AM05 gives an atomically thin sheet of Ge2Sc2S5 [P-3m1] (1 ML) an ionisation energy of 5.95 eV.
PBE+D3(BJ) gives ordered Mg0.75Zn0.25O [P4/mmm] (remark: doubtful: it includes the strain energy of another functional's geometry) a ΔEf of -2.39 eV per atom.
SevenNet-0 (machine-learned potential) gives a Mo_Nb center (site 1 of 5) in TaNb5N6 [Cm] (1-in-15 replacement) a ΔE_sub of 1.99 eV.
DFT-r2SCAN predicts that an Er_Al center (site 1 of 3) in Al6P2NAs3 [P31m] (1-in-18 replacement) has a cell spin magnetic moment of 3 Bohr magnetons and a maximum atom-resolved spin moment of 2.915 Bohr magnetons.
rSCAN gives Ba2ZrHfO6 [P4/mmm] (remark: doubtful) a harmonic average of the effective mass of holes over crystal directions of 1.230 m₀.
DFT-PBE gives beta-Sn a cell parameter a of 5.915 Å, a unit cell dimension c of 3.220 Å, a density of 7.001 g/cc, a mean nearest-neighbour distance of 3.065 Å and a min. internuclear distance of 3.065 Å. In experiments on Sn (I41/amd), a = 5.831, c = 3.182 Å (beta, tetragonal) and the density is 7.3 g/cm³ (A5, 298 K).
DFT (LDA) gives the (100) surface of ordered PbS0.8Se0.2 [I4/mmm] (film 4.2 angstroms in thickness) a mean nearest-neighbour distance of 2.695 Å, a film thickness measured between the outermost atomic centers of 2.439 Å and a min. internuclear distance of 2.675 Å.
DFT-PBEsol predicts that the (010) surface of Ca2AgGe [Amm2] (7.7 Å film) has a mean nearest-neighbour distance of 2.812 Å, a film thickness measured between the outermost atomic centers of 5.997 Å and a min. internuclear distance of 2.499 Å.
PET-OMat-S (machine-learned potential) predicts that Sr4MoWCr2O12 [I4/mmm] (remark: not the ground state) has a bulk modulus of 150 GPa.
DFT-PBEsol gives a neutral Ta-on-Nb antisite in TaNbC [P3m1] (27-atom cell) an average displacement of first-nearest-neighbor atoms away from the defect site of -0.007 Å and a maximum atomic displacement in the host lattice of 0.007 Å.
PBE+D3(BJ) gives Nb2SeS3Br4 [Cm] a harmonic average of the effective mass of holes over crystal directions of 1.855 m₀.
DFT-r2SCAN gives an atomically thin sheet of Ta2WS6 (remark: doubtful: the cell and its end members may not have kept one structure) a mixing energy relative to isostructural WS2 and TaS2 sheets of 15.32 meV per atom.
DFT-PBE predicts that Hf4CN3 [Pm-3m] has an elastic-constant Debye temperature TD of 529.4 K.
DFT (LDA) predicts that a V_Si^{×} center (site 4 of 5) in ordered Si0.5Ge0.5 [P1] (30-atom supercell, Ge-rich conditions) (remark: doubtful: it includes the strain energy of another functional's geometry) has a ΔEf of 2.71 eV.
DFT-PBEsol predicts that an atomically thin sheet of Zr4S6TeSe has a mixing energy relative to isostructural Zr2S3Se and Zr2S3Te sheets of 1.841 meV per atom.
MS2 predicts that KNaVF6 [F-43m] (remark: doubtful) has an electronic density of states near the Fermi level (within about 0.4 eV) of 0.424 states/eV per atom and a near-EF spin polarization of 100 %.